DFT results

Calculations on the intermediate in the aqueous oxidation of the Si-Si bond of SiHF2-SiH3 (a cluster model of silicon) by H2O2 with HF (3 further explicit waters, etchant at 1 mol/L, its parts already together, multistep oxidation; at this point: adduct) with ωB97M-V/SMD//B3LYP-D4 yield a Si-Si Wiberg bond order (bond to the leaving group) of 0.92, an IAO charge on the central Si atom of 1.30 e, a q_IAO(leaving Si) of 0.31 e and a Wiberg bond index (WBI) for the new Si-O bond of 0.42.

With RPBE on r2SCAN+rVV10 geometries, we obtain for a Pca2_1 Hf0.5Zr0.5O2(111) ferroelectric capacitor with Pt(111) electrodes under short-circuit boundary conditions (6 cation planes thick, ordered alloy, fcc Pt strained to fit the film, abrupt single-domain model, polarization counted from cubic fluorite, with Si in place of all the outermost cations at its top interface, polarized toward the top interface) (remark: not checked against measurements; an electrode reconstructed; rough, as the potential in the film isn't linear; an electrode reconstructed in the reference capacitor) an electron barrier shift ΔΦe at the upper interface (nonstoichiometric minus stoichiometric) of -0.56 eV.

With harmonic transition-state theory on optB88-vdW//rev-vdW-DF2, we obtain for the reaction CH3OH* → CH2OH* + H* on Mo(110) with 1.1 toluene per nm² preadsorbed (1.75 nm² cell) (remark: the same calculation in rev-vdW-DF2 missed its lab check on clean surfaces' barriers; any barrier to entering the layer is left out) a log₁₀ of the reaction probability per gas-surface collision at 300 °C, without blocking by the layer of -3.1.

With r2SCAN+rVV10, we obtain for the etch step (*N)2(*NH)Si(NH2) + HF(g) + NH3(g) → (*N)2SiF(NH2)···*NH2 + NH3(g) (HF adding across the Si-N back bond (to *NH), with NH3 as the proton's relay) on a-Si3N4 with 4.3 NH2/nm² and 4.3 NH/nm² (at the Si that starts bonded to N at 1.71, N at 1.71, N at 1.81 and N at 1.85 Å, 1.16 nm² cell) (remark: one patch of a glass that a learned potential made; one site of one small amorphous model; the surface is metastable, as it has a lower form) a vacuum-referenced highest occupied eigenvalue of the slab prior to the step of -4.52 eV and a lowest unoccupied level of the slab relative to the vacuum level before reaction of -0.78 eV.

With r²SCAN, we obtain for Rh diffusing by the vacancy mechanism in iridium silicide (IrSi) (space group #62) (starting from Rh on Si's site and a vacancy of Si, whose lowest pair has Rh moved to Ir's site, axes b < a < c, rich limits set by the pure elements or spontaneous vacancies, ignoring other compounds) (remark: this method missed its lab check; an upper bound; diffusion in real samples may be far faster) a diffusion activation energy at the equilibrium vacancy concentration under Ir-rich conditions of 2.31 eV and a diffusion activation energy at the equilibrium vacancy concentration under Si-rich conditions of 3.77 eV.

With RPBE on r2SCAN geometries, we obtain for the Sn_Al defect in Os-Al compound OsAl (space group #221) (remark: not checked against measurements) a heat of solution of tin (references: bulk Sn and bulk Al) of 1.95 eV.

Calculations on V_Al-S_N in wurtzite AlN (space group #186) (net spin 2 μB at charge 0 and 1 μB at charge -1, in a metastable form at charge -1) with r2SCAN + one-dimensional multiphonon theory with HSE06 coupling (remark: other routes probably dominate; such values missed their lab check badly, and real capture can be far faster) yield a σp (direct multiphonon, 300 K, q = -1) of 3.3e-18 cm².

Calculations on S diffusion along the coincidence interface of Ru(0001) with Si-terminated 3C-SiC(111) (matched at 4:3 surface cells, rotated by 30°, SiC strained by 1.4% and 1.4%) with RPBE (remark: the same calculation in r2SCAN missed its lab check; an idealized interface) yield a [2-1-10] diffusion activation energy, migration plus any defect formation of 1.96 eV, a [01-10] diffusion activation energy, migration plus any defect formation of 1.96 eV, a minimum activation energy over directions, referenced to bulk diffusion of -0.80 eV and an activation energy in the easiest direction minus the bulk value, plus the segregation energy of -2.06 eV.

With RPBE ΔSCF on r2SCAN+rVV10 geometries, we obtain for an O atom (bonded to C; one of 3 alike) of intact adsorbed Co(CO)3(NO) on pristine Rh(111) (coverage 1.01 per nm²) (remark: its lab check passed, but had no case like this; at best metastable, as a reacted form is lower) an O 1s binding energy (referenced to the Fermi level, calibrated to one measured line) of 531.25 eV.

With r²SCAN, we obtain for an In atom (bonded to 5 O; to 6 O without the defect; 3.34 Å from the defect) at an O vacancy holding two H (charge 0; as two H on metals; the missing O was bonded to 1 In, 1 Ga and 2 Zn; nearest metals In at 2.1 Å, Zn at 2.1 Å, Zn at 2.1 Å, Ga at 2.5 Å and Zn at 3.4 Å) in amorphous phase of In-Ga-Zn-O with 1:1:2 cation stoichiometry (remark: not checked against measurements; a learned potential made the glass; with the core hole its sign may differ) an initial-state contribution to the In 1s binding energy shift from the average over In atoms in the defect-free film of 0.00 eV and a defect-induced initial-state shift in the In 1s binding energy of the same atom of 0.11 eV.

With HSE06, we obtain for N_O-Hf_Si in alpha-quartz SiO2 (space group #154) (charge +2, spin 1/2, about C1 symmetry, nucleus: O with 1 Si at 1.63 Å and 1 Hf at 1.91 Å, 2.74 Å from the atom with the most spin) a ¹⁷O principal hyperfine coupling constant (smallest in magnitude) of -2.33 MHz, a ¹⁷O principal hyperfine coupling constant (middle by magnitude) of -2.87 MHz, a largest-magnitude principal value of the ¹⁷O hyperfine tensor of -12.2 MHz and a core contribution to the ¹⁷O Fermi contact term of 2.56 MHz.

Calculations on a Zn atom (bonded to 5 O; to 6 O without the defect; 3.53 Å from the defect) at an O vacancy (charge +2; the missing O was bonded to 1 In, 1 Ga and 2 Zn; nearest metals Zn at 1.9 Å, Zn at 2.2 Å, Ga at 2.4 Å, In at 2.6 Å and Zn at 3.1 Å) in amorphous phase of In-Ga-Zn-O with 5:1:6 cation stoichiometry with r²SCAN (remark: not checked against measurements; a learned potential made the glass; without the cell's charged background, about 0.2 eV higher per unit of positive charge; with the core hole its sign may differ) yield an initial-state contribution to the Zn 1s binding energy shift from the average over Zn atoms in the defect-free film of 0.04 eV and a defect-induced initial-state shift in the Zn 1s binding energy of the same atom of -0.27 eV.

With HSE06 on r2SCAN geometries, we obtain for an O atom (bonded to 1 In and 3 Zn; 3.40 Å from the defect) at an O vacancy holding one H (charge -1; as H on metal; the missing O was bonded to 1 In and 3 Zn; nearest metals Zn at 1.9 Å, Zn at 2.1 Å, Zn at 2.1 Å, In at 2.2 Å and Zn at 3.1 Å) in amorphous In-Zn-O with In:Zn = 1:3 (remark: such values missed their lab check; a learned potential made the glass; it may ionize in a larger cell; metals trap two of the electrons, and in HSE06 such forms are almost never as stable as charge +1; the sign means little, as η is near 1) a ¹⁷O quadrupolar coupling constant C_Q of 2.12 MHz.

Calculations on an In atom (with a share of the trapped electrons; neighbours O at 2.07, 2.19, 2.25, 2.29 and 2.43 Å; nearest metal In at 2.86 Å; 2.15 Å from the defect) at an O vacancy holding one H (charge -1; as H on metal; the missing O was bonded to 3 In and 1 Ga; nearest metals In at 1.9 Å, Ga at 2.1 Å, In at 2.1 Å, In at 2.6 Å and In at 3.3 Å) in amorphous In-Ga oxide (In:Ga = 2:1) with r²SCAN (remark: not checked against measurements; a learned potential made the glass; the structure isn't a minimum in HSE06; it may ionize in a larger cell; metals trap two of the electrons, and in HSE06 such forms are almost never as stable as charge +1; without the cell's charged background, about 0.2 eV higher per unit of positive charge; with the core hole its sign may differ) yield an initial-state contribution to the In 1s binding energy shift from the average over In atoms in the defect-free film of 0.14 eV and a defect-induced initial-state shift in the In 1s binding energy of the same atom of 0.40 eV.

Calculations on Cu diffusing by the vacancy mechanism in tantalum nitride (TaN) (space group #189) (on Ta's site, paired with a vacancy of Ta) with r²SCAN (remark: not checked against measurements; activation energies built on it missed their lab check) yield an Em along [001] of 3.59 eV, an upper bound on the migration barrier within the (001) plane of 4.01 eV, an upper limit on the migration energy for diffusion in all three dimensions of 4.44 eV and an E_saddle,max (solute hops) − E_min (solute–vacancy pair) of 0.67 eV.

With r2SCAN molecular dynamics, we obtain for the recoil ejection of Si(OH) from the surface of amorphous Si2N2O with 1.7 NH2, 3.4 OH and 3.4 NH per nm² (kick along the outward normal to the group Si(OH) as a whole, which has 1 Si-O and 2 Si-N bonds to the surface and whose Si lies 2.26 Å below the highest atom, 1.18 nm² cell at 0 K) (remark: not checked against measurements; a learned potential made the glass) an outward kinetic energy left to the fragment of 1 Si, 1 N, 2 H and 1 O once it has escaped (estimated after a recoil of 21.47 eV) of 1.77 eV and an outward kinetic energy left to the fragment of 1 Si, 1 N, 2 H and 1 O once it has escaped (estimated after a recoil of 24.34 eV) of 5.06 eV.

With HSE06+D3(BJ)//r2SCAN+rVV10, we obtain for Mo_6/Si(100)-p(2×2), clean, asymmetric dimers (lowest form found, unreacted with the surface) (remark: the same calculation in r2SCAN+rVV10 missed its lab check; may include a change of the surface itself; an atom lies within the surface; the intact adatom is only metastable; rests on an intact structure that is metastable against reacting with the surface; the program warned about an electronic state; the heaped form may be barely stable, or a saddle) a binding energy per atom relative to isolated adatoms (positive = bound) of 0.87 eV.

Calculations on dissolved Zn in Ni2Si (space group Pnma) (rich limits set by the pure elements or spontaneous vacancies, ignoring other compounds) with r²SCAN (remark: this method missed its lab check) yield an activation energy for Ni-vacancy-mediated diffusion at equilibrium under Ni-rich conditions, referenced to the most stable site of 4.18 eV and an activation energy for Ni-vacancy-mediated diffusion at equilibrium under Si-rich conditions, referenced to the most stable site of 1.42 eV.

Calculations on a zero-bias MIM junction of FE HfO2(001) (Pca2_1) with Mo(110) on both sides (8 cation planes thick, bcc Mo strained to fit the film, abrupt single-domain model, polarization counted from cubic fluorite, with 1 O removed for each outermost cation at its top interface, polarized toward the top interface) with LDA on r2SCAN+rVV10 geometries (remark: the same calculation in HSE06 missed its lab check) yield a conduction-band offset from the electrode Fermi level (P away from the interface) of 1.38 eV, an electron SBH at the interface on the head side of the polarization vector of 0.49 eV, a Schottky barrier for holes ΦBp (P away from the contact) of 2.86 eV and a p-type Schottky barrier with polarisation pointing towards the interface of 3.76 eV.

Calculations on a parallel MoSi2N4 bilayer sliding from AbBcBbA BcCaCcB to AbBcBbA CaAbAaC stacking (at -4% biaxial strain, sites lettered from the bottom, anions in capitals) with LDA (remark: not checked against measurements) yield a shear domain wall energy (Frenkel-Kontorova model) of 1.248 eV/nm, a tensile domain-wall energy per unit length in the FK model of 2.192 eV/nm and a width of a tensile domain wall in the Frenkel–Kontorova model of 16.77 nm.

With r2SCAN+rVV10//rev-vdW-DF2, we obtain for the reaction Ru(chd)(CO)3* → Ru(chd)(CO)2* + CO* on Al-terminated RuAl(100) precovered with 22.3 Ru per nm² (1.61 nm² cell, chd: 1,3-cyclohexadiene) (remark: the same calculation in rev-vdW-DF2 missed its lab check on clean surfaces' barriers; the surface itself rearranges; may include the slab's own magnetism; the layer rearranges into a higher form than its reference, and a lower one may exist; an adsorbate's ring lies on the surface, and has nearly left its metal; it may split as it lands; the barrier may be too high, as the path starts above the reactants' lowest state; the search may have missed a lower arrangement of the layer) an activation energy from the adsorbed reactant of 0.43 eV.

With r2SCAN+rVV10 on r2SCAN geometries, we obtain for tantalum interstitial in amorphous In2O3 (charge +5, Fermi level at mid-gap, mean over cells' lowest sites) (remark: not checked against measurements; a learned potential made the glass) a solution energy relative to bulk Ta of -9.58 eV and a formation energy with μ_Ta set to the energy of an isolated Ta atom of -17.88 eV.

With rev-vdW-DF2, we obtain for Zr(cyclo[CCHCHCHCH]) adsorbed on Al-terminated D023-ZrAl3(110) (remark: this method missed its lab check) a ΔEf (vs. Zr(s), CH4(g), H2(g)) of 4.29 eV.

Calculations on a Ge dangling bond back-bonded to three Ge atoms near the GeO2/Ge(001) interface (1.5 Å into the Ge from interface 2, total charge 0, reaction: Ge-H + HF → Ge-F + H2) with HISS + transition-state theory with a kT/h prefactor (remark: one path at one site in one model; not checked against measurements) yield a log10 of the reverse-reaction rate per second with zero-point vibrational energy correction, 125 °C of -9.7 and a log10 of the reverse-reaction rate per second with zero-point vibrational energy correction, 400 °C of -0.2.

With DD-PBE0 on HSE06 geometries, we obtain for F on N's site next to Fe on Ga's site in wurtzite GaN (space group P63mc) (charge +2, spin 5/2, about Cs symmetry, nucleus: Ga with 4 N at 1.93 to 1.97 Å, 3.1 Å from the atom with the most spin, mean of 2 alike) a ⁶⁹Ga nuclear quadrupole coupling eQV_zz/h of 10.8 MHz and a local spin population from Voronoi analysis of 0.010 electrons.

Calculations on the Au_i defect in ordered AlSb0.125As0.875 (space group #216) (an ordered alloy) with r²SCAN (remark: this charge state isn't settled) yield a Bader charge on Au for defect charge state q = +1 of -0.94 e and a Bader charge on Au for defect charge state q = -1 of -1.29 e.

Calculations on an extra Fe atom in fluorosilicate glass (SiOF) with 7% F (mean over cells' lowest sites) with r2SCAN+rVV10 on r2SCAN geometries (remark: not checked against measurements; the glass is a bond-switching model) yield a trap level Et − Ev (+2/+1) of 2.46 eV, a trap level Et − Ev (+1/0) of 3.84 eV and a trap level Et − Ev (0/−1) of 5.24 eV.

Calculations on a Cl atom (bonded to Ta of the surface; accepting an H bond from O) of reacted HCl (split into Cl (on Ta) and H (on O)) on amorphous Ta2O5 with 4.7 OH groups/nm² (coverage 0.79 per nm²) with HSE06 ΔSCF on r2SCAN+rVV10 geometries (remark: not checked against measurements; one small patch, and a learned potential made the glass; the surface is metastable, as it has a lower form; other products may be lower) yield a Cl 2p3/2 core-electron binding energy shift (ΔCEBE) relative to Cl bound to H in an isolated HCl molecule of -4.48 eV.

Calculations on a surface Zn atom (bonded to 3 O, and to Cl of the adsorbate; 0.2 Å below the adsorbate-free surface's top heavy atom; one of 2 alike) beside reacted BCl3 (split into BCl2 (on O and Zn) and Cl (on Zn)) on adsorbate-free wurtzite-type ZnO(10-10) (coverage 0.75 per nm²) with PBEsol ΔSCF on r2SCAN+rVV10 geometries (remark: its lab check passed, but had no case like this; other products may be lower) yield a XPS chemical shift of Zn 2p3/2 from the substrate component of 0.64 eV.

Calculations on an ordered monolayer of the phosphonic acid C12H27O3P (R-PO(OH)2 → RPO3* + H2, R = dodecyl) on pristine Pt(111) (3.75 molecules per nm², 1 per cell) with optB88-vdW on rev-vdW-DF2 geometries (remark: not checked against measurements) yield a grafting energy per molecule from the vapour onto the ungrafted surface (favourable when negative) of -1.18 eV.

Calculations on magnesium interstitial in amorphous Ru46W28N26 (relaxed from the largest voids, mean over sites) with r²SCAN (remark: not checked against measurements; a learned potential made the glass; the glass settled further at some sites) yield a solution energy relative to bulk Mg of -0.62 eV.

With r²SCAN, we obtain for Zn2SnO4 (P4122):Hf_Zn 12.5%, 3.1×10²¹ cm⁻³ (periodic array of neutral dopants, site beside 6 O, at the undoped r2SCAN lattice, site symmetry 1, no spin-orbit coupling) (remark: not checked against measurements; another form is close in energy, and other methods may prefer it) a center of gravity of the hafnium d level in the conduction band referenced to the valence band maximum of 5.56 eV, a Hf d-band minimum in the conduction band (relative to EV) of 4.53 eV, a top of the Hf d states in the conduction band, measured from the valence band maximum of 6.63 eV, a fractional occupation of the Hf d level in the conduction band of 0.0 % and a Hf site-projected character of the CB-resonant Hf d state of 43 %.